Computed values

PBE predicts that NaCu4O4 (space group P-3m1, no. 164) (remark: doubtful) has a density of states within about 0.4 eV of the Fermi energy of 0.709 states/eV per atom.

revPBE predicts that the neutral Cd vacancy in CdAl4 (space group R-3m, no. 166) (35-atom cell, Cd-rich) (remark: doubtful: it includes the strain energy of another functional's geometry) has a formation energy of -0.44 eV.

PBEsol predicts that Ge4Te3S (space group R3m) has a VRH shear modulus G of 28.82 GPa, a Young's modulus (Voigt–Reuss–Hill average) of 71.23 GPa, a C11 of 92.38 GPa, a C12 of 22.45 GPa, a C13 of 33.02 GPa and a C33 of 52.58 GPa.

PBE gives a (111)-oriented surface of CaF2-type nickel disilicide (15.6 Å film) a total DOS at the Fermi energy of 0.339 states/eV per atom.

LDA predicts that Al3InPAs2Sb (space group Amm2) has a density of states within about 0.4 eV of the Fermi energy of 0.384 states/eV per atom.

PBEsol predicts that anti-NiAs-type rhodium monoboride has a formation enthalpy of -0.40 eV per atom.

RPBE gives the neutral Se vacancy (6-fold site) in a sheet of GeSb2Se2Te2 (28-atom cell) (remark: doubtful) an ionisation energy of 5.60 eV.

r2SCAN gives wolframite-type scandium tantalate (space group P2/c, no. 13) (remark: doubtful: it includes the strain energy of another functional's geometry) a formation enthalpy of -3.51 eV per atom.

PBE gives ordered Na0.5Li0.5TaO3 (space group R3, no. 146) a calculated width of the largest electronic gap close to E_F of 3.374 eV and a calculated E_gap (HOMO-LUMO) of 3.374 eV.

PBEsol predicts that ordered Mg0.2Cd0.6Zn0.2Te (space group R3m, no. 160) has a hole eff. mass (directional harmonic avg.) of 0.193 m₀, a VRH shear modulus G of 14.59 GPa, a Young's modulus (Voigt–Reuss–Hill average) of 39.19 GPa, a C11 of 64.26 GPa and a C12 of 31.30 GPa.

PBE+D3 predicts that a (110)-oriented surface of Cs2LiCl3 (space group Cmcm, no. 63) (4.2 Å film) has an electron affinity (EA) of 1.34 eV.

PBE predicts that a (100)-oriented surface of Nb3Ga2 (space group P4/mbm, no. 127) (6.9 Å film) has a mean distance to the closest neighbouring atom of 2.640 angstrom, a geometric slab thickness excluding atomic radii of 5.757 angstrom and a closest atom–atom distance of 2.613 angstrom.

r2SCAN predicts that the neutral W vacancy in tungsten(VI) oxide (space group Cmcm, no. 63) (32-atom cell) (remark: doubtful: the moment doesn't fit the electron count, so bands are partly filled on this k-mesh) has a calculated width of the largest electronic gap close to E_F of 2.188 eV and a calculated E_gap (HOMO-LUMO) of 0.000 eV. Experiment gives WO3 (P21/c) a band gap of 2.7 eV (n-type).

PBE predicts that the neutral Mo vacancy in ordered W0.75Mo0.25 (space group P2/m, no. 10) (32-atom cell) has a density of states within about 0.4 eV of the Fermi energy of 0.527 states/eV per atom.

PBE gives WTiO4 (space group I-4m2, no. 119) a formation enthalpy of -2.36 eV per atom.

PBEsol gives a (100)-oriented surface of CuMgS2 (space group C2/m, no. 12) (13.3 Å film) a mean distance to the closest neighbouring atom of 2.359 angstrom, a geometric slab thickness excluding atomic radii of 11.93 angstrom and a closest atom–atom distance of 2.297 angstrom.

MACE-MPA-0 (machine-learned potential) gives a substitutional Br impurity at the S site (site 1 of 2) in ordered HgS0.5Se0.5 (space group P3m1, no. 156) (1 in 8) a substitution energy of -0.62 eV.

PBE gives the (110) surface of B2 CoFe (space group Pm-3m) (6.0 Å film) an E_vac − E_F of 4.82 eV.

PBEsol predicts that strontianite (SrCO3) (space group Pnma) has a calculated electronic band gap of 4.35 eV.

LDA predicts that a nanosheet of GeSb2SeTe3 (space group R3m, no. 160) (1 layer) has a formation enthalpy of -0.07 eV per atom.

PBEsol+D3(BJ) gives LiSbBr4 (space group R-3m, no. 166) a calculated E_gap (HOMO-LUMO) of 0.061 eV.

r2SCAN predicts that a (11-20)-oriented surface of HfZrNbN3 (space group P3m1, no. 156) (9.5 Å film) has a density of states within about 0.2 eV of the Fermi energy of 0.389 states/eV per atom.

r²SCAN+D4 gives a nanosheet of CaH4CdO4 (space group P2/m, no. 10) (3 layers) an ionisation energy of 4.85 eV.

r2SCAN predicts that zinc aluminate spinel (remark: doubtful: it includes the strain energy of another functional's geometry) has a formation enthalpy of -2.94 eV per atom. Measurements on it find a formation enthalpy of -2071.1 kJ/mol, or -3.0665 eV/atom (cubic, 298 K).

r2SCAN predicts that ScGaO3 (space group R3c) has a highest phonon frequency at q = 0 for the cell used in the calculation of 664.4 cm⁻¹.

PET-MAD-S 1.6 (machine-learned potential) predicts that the neutral C interstitial in ordered W0.5Mo0.5N (space group P3m1, no. 156) (32-atom cell, from the pure elements) has a formation energy of 7.81 eV.

optB88-vdW gives manganese metal (space group Fm-3m, no. 225) (remark: doubtful) a density of states within about 0.4 eV of the Fermi energy of 1.528 states/eV per atom.

PBEsol predicts that a (111)-oriented surface of Ag3Pt (space group Pm-3m, no. 221) (4.6 Å film) has a calculated electronic band gap of 0.00 eV.

HSE06 gives a (0001)-oriented surface of ScInO3 (space group R-3, no. 148) (14.2 Å film) a calculated electronic band gap of 4.66 eV.

LDA gives LuIn3 (space group Pm-3m) (remark: doubtful) a density of states within about 0.4 eV of the Fermi energy of 0.364 states/eV per atom.

PBEsol gives CaCdS2O8 (space group Amm2, no. 38) a formation enthalpy of -1.88 eV per atom.

PBE+D3(BJ) predicts that CaCdZn2Br8 (space group P-1, no. 2) has a ρ_calc of 4.606 g cm⁻³, a mean distance to the closest neighbouring atom of 2.682 angstrom, a unit-cell parameter a of 6.644 angstrom, a lattice constant b of 7.776 angstrom, a cell length c of 7.876 angstrom and a Cd–neighbour distance averaged over the 6 closest atoms of 2.793 angstrom.